- cubic Si (110) on cubic GaAs (110): HSE valence offset (film less substrate) -0.27 eV; vs expt.: the interface of Si with GaAs: valence band offset 0.05 eV (Si's edge is the higher, photoemission)
- CsCl-type SmRh (110)/cubic Fe3O4 (110) interface: r2SCAN+rVV10 work of separation 2.79 J/m², shortest distance across 2.26 Å, contact potential -1.69 eV
- Ag3Sr/a-ZrO2 interface: r²SCAN (remark: a learned potential made the glass; this method failed a lab check: effective work function on HfO₂) effective work function 3.537 eV
- film of Pd (111) on caesium chloride-structured RuSi (110): r2SCAN+rVV10 (remark: this method failed its lab check) work of separation 4.00 J/m², work of adhesion (at most twice the metal's surface energy) 3.78 J/m², contact angle 0 degrees
- PbFI on WTe2: r2SCAN+rVV10 with HSE06 band edges (remark: this method failed a lab check: barrier for holes) hole barrier from the lower sheet into the upper 2.278 eV
- GaN with an a-Ta0.8Al0.2O2.3 overlayer: r2SCAN with hybrid band edges (remark: a learned potential made the glass) hole barrier 1.074 eV
- tetragonal La2Pd2O5 (100)/marcasite-type OsSb2 (010) interface: r2SCAN+rVV10 work of separation 0.82 J/m², shortest distance across 1.99 Å, interface dipole -1.54 eV
- cubic La2Hf2O7 (110)/antiperovskite Sr3BiN (110) interface: r2SCAN+rVV10 work of separation 0.83 J/m², shortest distance across 2.27 Å, interface dipole 0.59 eV
- CsCl-type NdZn (110)/cubic TmMg (110) interface: r2SCAN+rVV10 work of separation 2.29 J/m², shortest distance across 2.97 Å, contact potential -0.50 eV
- Rh(111) on SiO2(001) (α-cristobalite structure): r2SCAN+rVV10 with HSE06 band edges electron barrier 3.76 eV
- orthorhombic Ti9Se2 (010) deposited on layered LiNbO2 (0001): r2SCAN+rVV10 with HSE06 band edges (remark: this method failed a lab check: a barrier's change between two metals on one substrate) electron barrier 2.17 eV, hole barrier 0.19 eV
- β-Ga2O3/β-AlGaO3 heterojunction, pseudomorphic on β-Al0.25Ga1.75O3(001): a dielectric-dependent hybrid with spin–orbit coupling (remark: this method failed a lab check: barrier for holes) hole barrier from the first layer into the second 0.137 eV
- film of Pt (001) on ZrO2-terminated cubic perovskite-structured BaZrO3 (001): r2SCAN+rVV10 spacing 2.24 Å
- tetragonal Zr3GeO8 (001)/bcc Nb (100) interface: r2SCAN+rVV10 (remark: this method missed its lab check) static permittivity of the film along the normal 15.7
- Ni2Si on Si(111), with segregated P: r²SCAN interface energy 0.55 J/m²
- Pd5B2/AlN (10-10) Schottky junction: r²SCAN interface energy 1.95 J/m²
- orthorhombic Bi2TeO6 (010)/monoclinic ZrS3 (001) interface: r2SCAN+rVV10 work of separation 0.30 J/m², shortest distance across 2.96 Å, interface dipole 0.59 eV
- hexagonal Ru (0001) deposited on tetragonal ZrO2 (101): r2SCAN+rVV10 with HSE06 band edges (remark: this method failed a lab check: a barrier's change between two metals on one substrate) electron barrier 1.90 eV, hole barrier 3.79 eV
- bcc Mo (110)/cubic La2Hf2O7 (110) interface: r2SCAN+rVV10 shortest distance across 2.04 Å, interface dipole 1.85 eV
- tetragonal AgAlSe2 (110)/tetragonal AgGaSe2 (110) interface, coincidence cell 2: r2SCAN+rVV10 work of separation 1.01 J/m², shortest distance across 2.39 Å, interface dipole 0.10 eV
- 4H-SiC with an a-Be2Nb2O7 overlayer: dielectric-dependent PBE0 (remark: a learned potential made the glass) computed insulator gap 5.557 eV
- marcasite-type NiSb2 (010)/orthorhombic BaAu2P4 (001) interface: r2SCAN+rVV10 shortest distance across 2.29 Å
- cubic Mo3Ga (100) deposited on rock-salt CdO (100): r2SCAN+rVV10 with HSE06 band edges (remark: this method failed a lab check: a barrier's change between two metals on one substrate) electron barrier -0.80 eV, hole barrier 1.68 eV
- rhombohedral MgCN2 (01-12) on monoclinic HgCdO2 (100): r2SCAN+rVV10 with HSE06 band edges valence offset (film less substrate) 0.44 eV, conduction offset (film less substrate) 3.61 eV